Computed values

ordered SnS0.5Se0.5 in Pmm2, orthorhombic, under uniaxial strain of -1% in the [010] direction by DFT-PBE -> lowest optical phonon at the zone centre (negative if imaginary) -31.68 cm⁻¹
WGeSi2O8 in Pmmm, orthorhombic by PET-OMat-S (machine-learned potential) -> lowest optical phonon at the zone centre (negative if imaginary) -202.8 cm⁻¹
HfTiCl8 in P2, +3% uniaxial strain along [001] by PBE+D3(BJ) -> lowest optical phonon at the zone centre (negative if imaginary) 35.13 cm⁻¹, mean electronic relative permittivity 3.484
In5PAs4 in Cm by MACE-MPA-0 (machine-learned potential) -> lowest optical phonon at the zone centre (negative if imaginary) 51.26 cm⁻¹
wurtzite MgTe in P63mc, started as Cmc21 by DFT-PBEsol -> lowest optical phonon at the zone centre (negative if imaginary) 36.35 cm⁻¹, mean electronic relative permittivity 5.574
ordered ZnS0.5Se0.5 in P-4m2, tetragonal, under biaxial strain of +1.5% in the (110) plane by DFT-PBE -> lowest optical phonon at the zone centre (negative if imaginary) 77.88 cm⁻¹, mean electronic relative permittivity 6.654, long-wavelength refractive index (mean over directions) 2.579
MnCuAg2 in P4/mmm, tetragonal by MACE-MPA-0 (machine-learned potential) (remark: not the ground state) -> lowest optical phonon at the zone centre (negative if imaginary) 92.34 cm⁻¹
WAs2 in P63/mmc by DFT-PBE -> lowest optical phonon at the zone centre (negative if imaginary) 47.43 cm⁻¹
ordered GeS0.5Se0.5, sheet by DFT-PBEsol (remark: doubtful: it relaxed to a cell whose proportions differ from the given one's by over 8%) -> lowest optical phonon at the zone centre (negative if imaginary) 74.54 cm⁻¹
ZnSnCl6, sheet by DFT-PBEsol -> lowest optical phonon at the zone centre (negative if imaginary) 65.30 cm⁻¹
ordered Sn0.125Si0.875 in P-43m, cubic, under uniaxial strain of +1% in the [110] direction by DFT (r2SCAN) -> lowest optical phonon at the zone centre (negative if imaginary) 107.0 cm⁻¹
ordered In0.5Al0.5Sb in P-4m2, tetragonal, under uniaxial strain of +1% in the [100] direction by PET-MAD-S 1.6 (machine-learned potential) -> lowest optical phonon at the zone centre (negative if imaginary) 49.26 cm⁻¹
cuprite-type Ag2O, +1.6% equibiaxial strain in (001), other strain components zero by DFT-PBEsol -> lowest optical phonon at the zone centre (negative if imaginary) 43.29 cm⁻¹
MgSnN2 in P3m1, trigonal by DFT (LDA) (remark: doubtful) -> lowest optical phonon at the zone centre (negative if imaginary) 134.2 cm⁻¹
w-AlN, under biaxial strain of +0.8% in the (11-20) plane by MEAM (force field) -> lowest optical phonon at the zone centre (negative if imaginary) 188.2 cm⁻¹
PtLiSi in F-43m, cubic, under biaxial strain of +3% in the (001) plane by AM05 -> lowest optical phonon at the zone centre (negative if imaginary) 246.9 cm⁻¹
Hf2ZrS2Se4, sheet, +1.5% in-plane uniaxial strain perpendicular to the shortest lattice vector by DFT-PBEsol -> lowest optical phonon at the zone centre (negative if imaginary) 49.99 cm⁻¹
TaWMoN3 in P3m1, trigonal by PET-OMAD-S (machine-learned potential) -> lowest optical phonon at the zone centre (negative if imaginary) 97.63 cm⁻¹
ordered Sc0.75Al0.25N in Cmmm, orthorhombic, under uniaxial strain of -1% in the [001] direction by DFT (LDA) -> lowest optical phonon at the zone centre (negative if imaginary) 178.1 cm⁻¹
ReTcO6 in P4/mmm, tetragonal by PET-OMat-S (machine-learned potential) -> lowest optical phonon at the zone centre (negative if imaginary) 38.60 cm⁻¹
In2GaAlSb4 in P3m1, +1.2% biaxial strain in the (0001) plane by PET-MAD-S 1.6 (machine-learned potential) -> lowest optical phonon at the zone centre (negative if imaginary) 28.99 cm⁻¹
Li2SnMoO6 in R-3 by PET-OMAD-S (machine-learned potential) -> lowest optical phonon at the zone centre (negative if imaginary) 145.9 cm⁻¹
rutile-type RuO2, pressure: 6 GPa by DFT-PBEsol -> lowest optical phonon at the zone centre (negative if imaginary) 166.5 cm⁻¹
Sr2TiPbO6 in Fm-3m by WC -> lowest optical phonon at the zone centre (negative if imaginary) -181.4 cm⁻¹